Calculated properties

V_Ge near the pseudomorphic Ge/Si(001) interface, 2.2 Å into the Ge from interface 1, at a site bonded to 4 Ge; HSE06 (remark: one site in one model; shallow levels aren't counted); charge state of lowest formation energy with EF at the germanium valence band edge 0.00 e; equilibrium charge state at EF = EC in Ge -2 e
gaseous YEt2(OH)⁺, doublet, rearranged, cation of: diethyl(hydroxo)yttrium; ωB97X-D3(BJ); zero-point vibrational energy (ZPVE) 3.747 eV
amorphous HfO2 on an amorphous SiO2 substrate, Hf atom (bonded to 4 O at 1.95 to 2.09 Å and 2 F at 2.11 to 2.24 Å; bonded to the added F; 0.6 Å into the amorphous HfO2 from the interface) at an O vacancy with added 2 F (charge 0; 0.8 Å into the amorphous HfO2 from the interface) in a stack; HSE06 ΔSCF (remark: atoms' shifts narrowly missed their lab check; one small model of the interface; includes a wider rearrangement of the stack; the frozen core made Hf's shifts 21% too large in test molecules); Hf 4f XPS peak shift toward higher binding energy from the average position inside the amorphous HfO2 before the defect is introduced 0.63 eV
reaction Hf(N(CH3)2)2(NH3)(Cp)* → Hf(N(CH3)2)2(Cp)* + NH3* on Hf/N-terminated HfN(100); optB88-vdW//rev-vdW-DF2 (remark: this method puts whole depositions too far uphill); reaction energy with each species adsorbed separately -0.90 eV
TiSi2O6 in non-crystalline form, one CH4 molecule, at one cell's bottleneck, in a ring of 4 Ti, 4 Si and 8 O atoms, centred 1.79 Å from the nearest atom of the undisturbed glass, closest contact H to O 2.20 Å; r²SCAN+rVV10 (remark: a learned potential made the glass; bonds of the glass change); jump length across the barrier 4.9 Å; largest shift in position of a glass atom from before to after the hop 0.4 Å; diffusion barrier of that individual hop from its less stable site, with coarser settings 1.20 eV; energy barrier for that single jump from its lower-energy side at coarser settings 1.48 eV
β-gallia (C2/m), (Zr(Ga)–Be(Ga)) defect complex, charge 0, on the Ga site with 4 O at 1.84 to 1.87 Å and the Ga site with 6 O at 1.94 to 2.08 Å, atom: Be with 4 O at 1.62 to 1.74 Å, part of the defect; r²SCAN ΔSCF (remark: such values missed their lab check, which had only other elements; functionals differ on Be's initial-state shifts); initial-state Be 1s binding-energy shift with respect to the Be_Ga defect with charge -1 0.55 eV; final-state component of the Be 1s CLS (vs. Be_Ga with q = -1) -0.04 eV
clean (100) surface of TiN, surface Ti atom (bonded to 5 N, and to W of the adsorbate; level with the adsorbate-free surface's top heavy atom) beside the adsorbed product of the step W(CO)6 → W(CO)5* + CO*, coverage 0.86 per nm²; r²SCAN ΔSCF on r²SCAN+rVV10 geometries (remark: its lab check passed, but had no case like this; the program warned about the relaxation's electronic state; the product may have lower forms); XPS chemical shift of Ti 2p3/2 from the substrate component 0.29 eV; initial-state component of the Ti 2p3/2 binding energy shift with respect to the substrate line 0.36 eV; final-state contribution to the Ti 2p3/2 core-level shift relative to the substrate peak -0.07 eV
a single Al adatom on Cu(100) under 3% of biaxial tension; RPBE (remark: not checked against measurements); activation energy for adatom hopping along the easiest direction 0.529 eV; exchange-mechanism migration barrier of the adatom at the surface 0.285 eV
In-Ga-Zn oxide (amorphous, 3:1:1 metal atomic ratio), O atom (neighbours Zn at 1.96 Å (which has 4 O), Zn at 2.05 Å (4 O), In at 2.15 Å (6 O), In at 2.21 Å (6 O)), defect-free, quenched sample 5, 1 eV broadening, energy scale calibrated to ZnO's measured peak; r²SCAN with half a core hole (remark: not checked against measurements; a learned potential made the glass); O K-edge absorption cross section at the 1st of 3 peaks 0.96 Mb; oxygen K-edge photoabsorption cross section at peak 2 of 3 1.03 Mb; oxygen K-edge X-ray absorption cross section at peak 3 of 3 1.01 Mb
clean GaAs(001)-β2(2×4), reaction Sb(CH3)3(g) → Sb(CH3)2* + CH3* (dissociative adsorption) at the two atoms of one dimer (bare As and bare As), the dimer is a top one, 2.55 nm² cell; RPBE//r²SCAN+rVV10 (remark: not checked against measurements); E_rxn (product vs. separated reactants) 1.65 eV; energy of reaction from isolated reactants to product, at the best site identified 0.58 eV
ordered AlSb0.75As0.25 (P-43m), B(Sb) defect, an ordered alloy; HSE06 (remark: not converged with the cell's size); no-phonon line energy for electron trapping by the defect in charge state -1 1.09 eV; lattice reorganization energy λ (e⁻ capture, initial q = -1) 0.30 eV; average phonon energy ⟨ħω⟩ for electron trapping at a defect of charge -1 33 meV; lower bound to the Huang-Rhys S factor for electron capture at a centre in charge state -1 9.1; classical nonradiative multiphonon (NMP) barrier for electron capture in charge state -1 0.52 eV; vertical emission energy for radiative electron capture by the -1 state 0.79 eV
Langmuir–Hinshelwood step AlF(a) + H(a) → Al(a) + HF(a) on the (111) face of Pt; optB88-vdW//rev-vdW-DF2 (remark: the same calculation in rev-vdW-DF2 missed its lab check; no saddle, and the path may rise further; the top lies below the separated reactants or products); E_max(proposed path) − ΣE(separately adsorbed reactants) 2.22 eV
interstitial O defect in the near-interface region of an amorphous Al2O3/monolayer MoS2 stack, 0.2 Å into the monolayer MoS2 from interface 1, bonded to 1 S at charge 0, bonded to 1 Al + 1 S at charge -2, Fermi level at the VBM of monolayer MoS2, against O2 molecules; HSE06+D3(BJ) (remark: one site in one model; includes a wider rearrangement of the stack; not converged with the cell's size; not checked against measurements); formation energy (q = 0) -0.56 eV; formation energy (q = -1) 1.57 eV; formation energy (q = -2) 3.81 eV
the reaction CH3NC(CH3)O* → CH3C(O)NCH2* + H* on Co(0001); RPBE//rev-vdW-DF2 (remark: not checked against measurements); reaction energy with each species adsorbed separately 0.21 eV
In-Ga-Zn oxide (amorphous, 10:1:1 metal atomic ratio), In atom (bonded to 5 O; 2.94 Å from the defect) at an O vacancy with one H 2.6 Å away (charge -1; as H on metal; the missing O was bonded to 3 In; the metals nearest to the vacant site are In at 1.9 Å, In at 2.2 Å, In at 2.3 Å, In at 2.9 Å and Zn at 3.2 Å); r2SCAN (remark: such values missed their lab check, which had only other elements; a learned potential made the glass; it may ionize in a larger cell; metals trap two of the electrons, and in HSE06 such forms are almost never as stable as charge +1); ¹¹⁵In quadrupolar coupling constant C_Q -183 MHz; η (EFG) 0.86
exchange reaction IrCl(CO)3(g) + SiH2I2(g) → IrI(CO)3(g) + SiH2ClI(g); PW6B95-D3(BJ)//ωB97X-D3(BJ) (remark: not checked against measurements); enthalpy change of the reaction at 298 K -48.4 kJ/mol
gaseous MoCpMe2, name: (cyclopentadienyl)dimethylmolybdenum; binary-encounter-Bethe (BEB) theory on G0W0 levels//ωB97X-D3(BJ) (remark: not checked against measurements; a ground state's spin is unsure); maximum total electron ionization cross section σ_max 25.7 Å²; electron energy at which the ionization cross section peaks 68 eV
amorphous In-Ga-Zn oxide (In:Ga:Zn = 2:1:3), O atom (bonded to 1 In, 1 Ga and 1 Zn; 3.24 Å from the defect) at an O vacancy (charge 0; the missing O was bonded to 1 Ga and 3 Zn; nearest metals Ga at 1.6 Å, Zn at 1.7 Å, Zn at 1.9 Å, Zn at 2.4 Å and Zn at 3.4 Å); r2SCAN (remark: such values missed their lab check; a learned potential made the glass); ¹⁷O quadrupole coupling constant (C_Q) 5.71 MHz; η (EFG) 0.21
Si28B6P4O75 model of BPSG with three B and two P for every 14 Si, reaction Si-O + HCl → Si-Cl + H-O of one molecule with one Si-O bond, at one 1.62 Å bond picked for a low transition state, with the attacked Si bonded to 4 O, and the leaving O to 2 Si at an angle of 137° to the bond; PBE0-D3(BJ) on r²SCAN+rVV10 geometries (remark: the glass is a bond-switching model; a higher saddle may lie on the way); calculated Eg (Γ point, TS) 7.73 eV
(101)-oriented α-cristobalite SiO2 with a single-silanol surface concentration of 4.9 × 10¹⁴ cm⁻², O atom (in CH5O3Si; bonded to 2 O) of the adsorbed product of the step O-SiH2Me* + O3 → O-SiHMe(OOOH)* (earlier: SiH3Me binds at O-H and loses H as H2), coverage 0.61 per nm²; PBEsol ΔSCF on r²SCAN+rVV10 geometries (remark: not checked against measurements; the product may have lower forms; less sure, as electrons probably drifted into a level that the hole pulls down); core-level O 1s binding-energy shift relative to O bonded to 2 O in gaseous O3 -6.43 eV
product complex of the gas-phase reaction MoO2(acac)2 + SiH(NH2)3 → MoH(O)2(acac) + Si(NH2)3(OC(CH3)(CHC(O)(CH3))), singlet; second reactant: a molecular model of a hydride on nitride; surface modeled: silicon nitride; acac: acetylacetonate; ωB97X-D3(BJ); scissile Mo–O bond distance 3.90 Å; Mayer bond order (MBO) of the Mo–O bond cleaved during the reaction 0.00; scissile Si–H bond distance 4.26 Å; Mayer bond order (MBO) of the Si–H bond cleaved during the reaction 0.00; Mo–H distance (bond formed in the reaction) 1.70 Å; Mo-H MBO (bond formed on reaction) 0.94
aqueous conversion of [Pt(SO4)(OH)(H2O)2]⁻ (square planar, singlet, ligand bound by 1 sulfuryl O) to [Pt(SO4)(OH)(H2O)]⁻ (square planar, singlet, ligand bound by 2 sulfuryl O), balanced by liquid water; ligand, in any protonation state: sulfate; LC-ωPBE-D3(BJ)/SMD//B3LYP-D4 with no outer waters (remark: not checked against measurements); standard free energy change ΔG° at 25 °C 11.2 kJ/mol
encounter complex for gas-phase conversion of SiH2I2 and AlI3 into SiHI3 and AlHI2 by ligand exchange, singlet; ωB97X-D3(BJ); S_rel (298 K, 1 bar, separated reactants as zero) -164.0 J/(mol K); I–Al distance for the extra bond between the two reactants 2.73 Å; Mayer bond order of the additional I–Al bond between the two reactants 0.52; net charge of the first reactant fragment from Hirshfeld population analysis 0.25 e
zinc-blende cadmium telluride, (P(Te)–As(Te)) defect complex, charge +2, C1 symmetry; PBEsol at r²SCAN's lattice (remark: the defect has a further local mode, which wasn't calculated); P-As bond distance at the defect in the 64-site cell with one k-point 2.344 Å
SiOₓ (amorphous, x = 1.75, cell formula Si40O70), reaction Si-Si + H2 → Si-H + H-Si of one molecule with one Si-Si bond, at one 2.35 Å bond picked as typical, with the attacked Si bonded to 3 O and 1 Si, and the leaving Si to 3 O and 1 Si at angles of 105°, 112° and 116° to the bond, at the transition state; r²SCAN+rVV10 (remark: the glass is a bond-switching model; other bonds change too); partial charge of the attacked silicon from Bader analysis 2.76 e; atoms-in-molecules (AIM) net charge of the leaving silicon 3.15 e; Bader charge of the molecule's attacking hydrogen -0.56 e; q_Bader(transferred H) -0.45 e
otherwise H-saturated Ge(110) surface, band of the antisymmetric Si-H stretch of SiH3 bonded to Si (one mode per cell) at the reacting site after the step Si2H6(g) → Si2H5* + H* (at two bonded surface atoms (bare Ge and bare Ge)), 1.4 nm² cell; rev-vdW-DF2 (remark: not checked against measurements; the product may have lower forms); IR intensity per cell with the field normal to the surface 1.3 km/mol
Pb substituting for Ga in free-standing monolayer GaS; rev-vdW-DF2 (remark: a lower bound, as the guest's own compounds aren't counted; not checked against measurements); energy of formation when neutral, gallium-rich, taking lead from its fcc crystal 2.11 eV; energy of formation when neutral, sulfur-rich, taking lead from its fcc crystal 0.83 eV
Ga_Ni in NiSi(010) (Ni/Si-terminated, site depth 3.3 Å), axes b < a < c; BEEF-vdW on rescaled rev-vdW-DF2 geometries (remark: the same calculation in rev-vdW-DF2 missed its lab check on pure metals); Ga_Ni defect formation energy with chemical potentials from gas-phase GaH3 minus 3/2 H2 for Ga and the ferromagnetic elemental solid for Ni 0.97 eV; segregation energy E_seg with respect to the same type of site at a depth of 5.0 Å (negative if this site is favoured) -0.08 eV
amorphous In-Ga-Zn oxide (In:Ga:Zn = 3:2:1), O atom (bonded to 1 In, 2 Ga and 1 Zn; 3.04 Å from the defect) at an O vacancy with one H 2.8 Å away (charge -1; as H on metal; the missing O was bonded to 4 In; the metals nearest to the vacant site are In at 1.7 Å, In at 2.0 Å, In at 2.2 Å, In at 2.4 Å and Ga at 3.4 Å); LAK on r²SCAN geometries (remark: such values missed their lab check; a learned potential made the glass; it may ionize in a larger cell; metals trap two of the electrons, and in HSE06 such forms are almost never as stable as charge +1); ¹⁷O quadrupole coupling constant (C_Q) -2.77 MHz
gas-phase dissociative ionization e⁻ + SbMe2(NiPr2) → SbMe(NiPr2) + CH3⁺ + 2 e⁻; PBE0-D3(BJ)//ωB97X-D3(BJ) (remark: not checked against measurements); thermodynamic energy threshold E_thr at 0 K 12.39 eV
a-In-Zn-O (cation ratio In:Zn = 1:1), O atom (bonded to 1 In and 2 Zn at 1.97 to 2.11 Å), defect-free, quenched sample 7; HSE06 on r²SCAN geometries (remark: such values missed their lab check; a learned potential made the glass; the sign means little, as η is near 1); ¹⁷O quadrupole coupling constant (C_Q) 3.68 MHz
a-Ga-Zn-O (cation ratio Ga:Zn = 1:2), O atom (bonded to 2 Ga and 1 Zn; 3.20 Å from the defect) at interstitial H (charge +1; as a hydroxyl; nearest metals Ga at 2.3 Å, Zn at 2.4 Å, Ga at 2.4 Å, Ga at 2.6 Å and Zn at 2.7 Å); r2SCAN (remark: not checked against measurements; a learned potential made the glass; without the cell's charged background, about 0.2 eV higher per unit of positive charge; with the core hole its sign may differ); initial-state O 1s binding energy relative to the average for oxygen in the defect-free film 0.10 eV; O 1s binding energy shift without final-state effects, relative to the same atom in the absence of the defect 0.27 eV